Simulation summary

crystal & symmetry & functional & remark & formation energy [eV per atom] \\
\hline
Hf2RuCu & Fm-3m & PBEsol & - & -0.4 \\
Ca2Mg2AsS2Cl & Imm2 & r2SCAN & - & -1.8 \\
ZrPt$_2$S$_3$Se$_3$ & P3m1, no. 156 & r²SCAN+D3(BJ) & - & -0.9 \\
ZnLaCoAl$_2$ & P4/mmm, no. 123 & LDA & - & -0.4 \\
Cu$_2$CaSnSe$_3$S & Cm, no. 8 & PET-OMat-S (machine-learned potential) & - & -0.7 \\
D03 Mn$_3$Ga & - & HSE06 & not the ground state; doubtful & 0.1 \\
Zr$_4$AgAl$_3$ & I4/mmm, no. 139 & PET-OMat-S (machine-learned potential) & - & -0.3 \\
RhIn2 & I4/mcm & PET-MAD-S 1.6 (machine-learned potential) & doubtful & -0.4 \\
RbCaAt$_3$ & P6$_3$/mmc, no. 194 & PBEsol & - & -1.5 \\
RbKAuBi & P2$_1$/m, no. 11 & PET-OMAD-S (machine-learned potential) & - & -0.4 \\
Mg2CuAl & Amm2 & PBEsol & - & 0.0 \\
MnAs$_4$ & P-1, no. 2 & r²SCAN+rVV10 & - & -0.1 \\
chalcopyrite In$_{0.5}$Ga$_{0.5}$P & I-42d, no. 122 & PET-OMat-S (machine-learned potential) & - & -0.3 \\
Ir$_3$In & I4/mmm, no. 139 & PET-OMAD-S (machine-learned potential) & - & 0.1 \\
BaZnInGa$_2$ & Imm2, no. 44 & HSE06 & doubtful: it includes the strain energy of another functional's geometry & -0.4 \\
IrAg$_5$ & Cmmm, no. 65 & N12 & - & 0.3 \\